{"compound": "Br₃PbTl", "space_group": "Pm3̄m", "method": "DFT-PBEsol", "ΔE_f [eV/atom]": -0.86}